DFT results

rev-vdW-DF2 gives surface-bound AlF3 on aluminum-terminated RuAl(100) (remark: this method missed its lab check on binding energies) a harmonic Gibbs free energy of adsorption at 10 Pa and 200 °C of -1.41 eV, a harmonic Gibbs free energy of adsorption at 10 Pa and 300 °C of -1.15 eV and a harmonic Gibbs free energy of adsorption at 10 Pa and 400 °C of -0.89 eV.

optB88-vdW//rev-vdW-DF2 gives surface-bound SiF2I2 on silicon-terminated Mo5Si3(110) (remark: the same calculation in rev-vdW-DF2 missed its lab check on binding energies) a harmonic Gibbs free energy of adsorption at 10 Pa and 200 °C of 0.68 eV, a harmonic Gibbs free energy of adsorption at 10 Pa and 300 °C of 0.94 eV and a harmonic Gibbs free energy of adsorption at 10 Pa and 400 °C of 1.19 eV.

optB88-vdW//rev-vdW-DF2 predicts that SiBr3N(CH3)2 on Si-terminated tetragonal WSi2(112) (remark: the same calculation in rev-vdW-DF2 missed its lab check on binding energies) has a harmonic Gibbs free energy of adsorption at 10 Pa and 200 °C of 0.38 eV, a harmonic Gibbs free energy of adsorption at 10 Pa and 300 °C of 0.69 eV and a harmonic Gibbs free energy of adsorption at 10 Pa and 400 °C of 0.98 eV.

optB88-vdW//rev-vdW-DF2 predicts that SiBr2Cl2* on Si-terminated HfSi(210) (cell axes b < c < a) (remark: the same calculation in rev-vdW-DF2 missed its lab check on binding energies) has a harmonic Gibbs free energy of adsorption at 10 Pa and 200 °C of 0.37 eV, a harmonic Gibbs free energy of adsorption at 10 Pa and 300 °C of 0.63 eV and a harmonic Gibbs free energy of adsorption at 10 Pa and 400 °C of 0.88 eV.

optB88-vdW//rev-vdW-DF2 gives the MoOF4 adsorbate on Mo(321) (remark: the same calculation in rev-vdW-DF2 missed its lab check on binding energies; some starts fell apart, so it may be short-lived) a harmonic Gibbs free energy of adsorption at 10 Pa and 200 °C of -3.10 eV, a harmonic Gibbs free energy of adsorption at 10 Pa and 300 °C of -2.83 eV and a harmonic Gibbs free energy of adsorption at 10 Pa and 400 °C of -2.56 eV.

r2SCAN+rVV10//rev-vdW-DF2 gives CoCp(CO)2 adsorbed on Si-terminated CoSi2(111) (remark: the same calculation in rev-vdW-DF2 missed its lab check on binding energies) a harmonic Gibbs free energy of adsorption at 10 Pa and 200 °C of -0.19 eV, a harmonic Gibbs free energy of adsorption at 10 Pa and 300 °C of 0.10 eV and a harmonic Gibbs free energy of adsorption at 10 Pa and 400 °C of 0.39 eV.

rev-vdW-DF2 predicts that Al(N(CH3)2)2(acetylacetonate) adsorbed on NiAl(110) with mixed Al–Ni termination (acac: acetylacetonate) (remark: this method missed its lab check on binding energies) has a harmonic Gibbs free energy of adsorption at 10 Pa and 200 °C of -0.41 eV, a harmonic Gibbs free energy of adsorption at 10 Pa and 300 °C of -0.08 eV and a harmonic Gibbs free energy of adsorption at 10 Pa and 400 °C of 0.25 eV.

rev-vdW-DF2 predicts that AlH(CH3)2 on Al/Co-terminated CoAl(110) (remark: this method missed its lab check on binding energies; some starts fell apart, so it may be short-lived) has a harmonic Gibbs free energy of adsorption at 10 Pa and 200 °C of -1.29 eV, a harmonic Gibbs free energy of adsorption at 10 Pa and 300 °C of -1.04 eV and a harmonic Gibbs free energy of adsorption at 10 Pa and 400 °C of -0.79 eV.

r2SCAN+rVV10//rev-vdW-DF2 gives EtCpH adsorbed on Ni/Si-terminated NiSi(010) (axes b < a < c) (EtCpH: 1-ethylcyclopentadiene) (remark: the same calculation in rev-vdW-DF2 missed its lab check on binding energies) a harmonic Gibbs free energy of adsorption at 10 Pa and 200 °C of -1.34 eV, a harmonic Gibbs free energy of adsorption at 10 Pa and 300 °C of -1.03 eV and a harmonic Gibbs free energy of adsorption at 10 Pa and 400 °C of -0.73 eV.

optB88-vdW//rev-vdW-DF2 predicts that the adsorbed acetylacetonato complex Zn(C2H5)(acac) on Ni(111) (acac: acetylacetonate) (remark: the same calculation in rev-vdW-DF2 missed its lab check on binding energies; some starts fell apart, so it may be short-lived) has a harmonic Gibbs free energy of adsorption at 10 Pa and 200 °C of -0.52 eV, a harmonic Gibbs free energy of adsorption at 10 Pa and 300 °C of -0.20 eV and a harmonic Gibbs free energy of adsorption at 10 Pa and 400 °C of 0.11 eV.

RPBE//rev-vdW-DF2 predicts that MoO2 on Si-terminated tetragonal MoSi2(112) (remark: the same calculation in rev-vdW-DF2 missed its lab check on binding energies) has a harmonic Gibbs free energy of adsorption at 10 Pa and 200 °C of -3.55 eV, a harmonic Gibbs free energy of adsorption at 10 Pa and 300 °C of -3.26 eV and a harmonic Gibbs free energy of adsorption at 10 Pa and 400 °C of -2.97 eV.

optB88-vdW//rev-vdW-DF2 predicts that the cyclic adsorbate cyclo[CH2CH2CH2CHCH] on a Rh(111) slab (remark: the same calculation in rev-vdW-DF2 missed its lab check on binding energies) has a harmonic Gibbs free energy of adsorption at 10 Pa and 200 °C of -0.16 eV, a harmonic Gibbs free energy of adsorption at 10 Pa and 300 °C of 0.10 eV and a harmonic Gibbs free energy of adsorption at 10 Pa and 400 °C of 0.37 eV.

r2SCAN+rVV10//rev-vdW-DF2 gives HCN* on TiSi2(131) (C54 phase, Si/Ti termination, cell with a < b < c) (remark: the same calculation in rev-vdW-DF2 missed its lab check on binding energies; the surface itself rearranges) a harmonic Gibbs free energy of adsorption at 10 Pa and 200 °C of -0.93 eV, a harmonic Gibbs free energy of adsorption at 10 Pa and 300 °C of -0.67 eV and a harmonic Gibbs free energy of adsorption at 10 Pa and 400 °C of -0.41 eV.

r2SCAN+rVV10//rev-vdW-DF2 gives the NH3 adsorbate on Cu(111) (remark: the same calculation in rev-vdW-DF2 missed its lab check on binding energies) a harmonic Gibbs free energy of adsorption at 10 Pa and 200 °C of 0.26 eV, a harmonic Gibbs free energy of adsorption at 10 Pa and 300 °C of 0.47 eV and a harmonic Gibbs free energy of adsorption at 10 Pa and 400 °C of 0.68 eV.

rev-vdW-DF2 gives surface-bound MoOI3 on silicon-terminated Mo3Si(110) (remark: this method missed its lab check on binding energies) a harmonic Gibbs free energy of adsorption at 10 Pa and 200 °C of -2.64 eV, a harmonic Gibbs free energy of adsorption at 10 Pa and 300 °C of -2.33 eV and a harmonic Gibbs free energy of adsorption at 10 Pa and 400 °C of -2.01 eV.

r2SCAN+rVV10//rev-vdW-DF2 gives the CO2 adsorbate on Ru(0001) (remark: the same calculation in rev-vdW-DF2 missed its lab check on binding energies) a harmonic Gibbs free energy of adsorption at 10 Pa and 200 °C of 0.40 eV, a harmonic Gibbs free energy of adsorption at 10 Pa and 300 °C of 0.64 eV and a harmonic Gibbs free energy of adsorption at 10 Pa and 400 °C of 0.88 eV.

r2SCAN+rVV10//rev-vdW-DF2 gives Al3Sc(111) slab with Al/Sc termination carrying adsorbed Al(acac)(CH3)2 (acac: acetylacetonate) (remark: the same calculation in rev-vdW-DF2 missed its lab check on binding energies) a harmonic Gibbs free energy of adsorption at 10 Pa and 200 °C of -0.06 eV, a harmonic Gibbs free energy of adsorption at 10 Pa and 300 °C of 0.27 eV and a harmonic Gibbs free energy of adsorption at 10 Pa and 400 °C of 0.59 eV.

r2SCAN+rVV10//rev-vdW-DF2 predicts that Si2Cl6 on Si/Ti-terminated Ti5Si3(0001) (remark: the same calculation in rev-vdW-DF2 missed its lab check on binding energies; run without spin, with rev-vdW-DF2's change with spin added; the program warned about an electronic state; some starts fell apart, so it may be short-lived) has a harmonic Gibbs free energy of adsorption at 10 Pa and 200 °C of 0.19 eV, a harmonic Gibbs free energy of adsorption at 10 Pa and 300 °C of 0.46 eV and a harmonic Gibbs free energy of adsorption at 10 Pa and 400 °C of 0.72 eV.

optB88-vdW//rev-vdW-DF2 gives surface-bound SiH3N(CH3)2 on silicon-terminated NiSi2(111) (remark: the same calculation in rev-vdW-DF2 missed its lab check on binding energies) a harmonic Gibbs free energy of adsorption at 10 Pa and 200 °C of 0.45 eV, a harmonic Gibbs free energy of adsorption at 10 Pa and 300 °C of 0.72 eV and a harmonic Gibbs free energy of adsorption at 10 Pa and 400 °C of 1.00 eV.

rev-vdW-DF2 gives RhF4 on Si-terminated RhSi(011) (MnP prototype, axes b < a < c) (remark: this method missed its lab check on binding energies) a harmonic Gibbs free energy of adsorption at 10 Pa and 200 °C of -4.47 eV, a harmonic Gibbs free energy of adsorption at 10 Pa and 300 °C of -4.19 eV and a harmonic Gibbs free energy of adsorption at 10 Pa and 400 °C of -3.91 eV.

optB88-vdW//rev-vdW-DF2 predicts that Mo/N-terminated β-Mo2N(001) with adsorbed MoCl5 (remark: the same calculation in rev-vdW-DF2 missed its lab check on binding energies) has a harmonic Gibbs free energy of adsorption at 10 Pa and 200 °C of -5.18 eV, a harmonic Gibbs free energy of adsorption at 10 Pa and 300 °C of -4.88 eV and a harmonic Gibbs free energy of adsorption at 10 Pa and 400 °C of -4.57 eV.

r2SCAN+rVV10//rev-vdW-DF2 predicts that Si-terminated PtSi(011) slab (axes b < a < c) carrying adsorbed SiI2 (remark: the same calculation in rev-vdW-DF2 missed its lab check on binding energies) has a harmonic Gibbs free energy of adsorption at 10 Pa and 200 °C of -1.24 eV, a harmonic Gibbs free energy of adsorption at 10 Pa and 300 °C of -0.96 eV and a harmonic Gibbs free energy of adsorption at 10 Pa and 400 °C of -0.70 eV.

RPBE//rev-vdW-DF2 predicts that AlCl adsorbed on Al/Ir-terminated IrAl(110) (remark: the same calculation in rev-vdW-DF2 missed its lab check on binding energies) has a harmonic Gibbs free energy of adsorption at 10 Pa and 200 °C of -1.78 eV, a harmonic Gibbs free energy of adsorption at 10 Pa and 300 °C of -1.54 eV and a harmonic Gibbs free energy of adsorption at 10 Pa and 400 °C of -1.31 eV.

r2SCAN+rVV10//rev-vdW-DF2 predicts that AlBr adsorbed on Al-terminated Al3Ta(110) (remark: the same calculation in rev-vdW-DF2 missed its lab check on binding energies; the surface itself rearranges; some starts fell apart, so it may be short-lived) has a harmonic Gibbs free energy of adsorption at 10 Pa and 200 °C of -0.65 eV, a harmonic Gibbs free energy of adsorption at 10 Pa and 300 °C of -0.41 eV and a harmonic Gibbs free energy of adsorption at 10 Pa and 400 °C of -0.17 eV.